amorphous indium magnesium zinc oxide with In:Mg:Zn = 3:1:2 by DFT (r2SCAN) (remark: a learned potential made the glass; not checked against measurements) => O coordination number (average) 3.91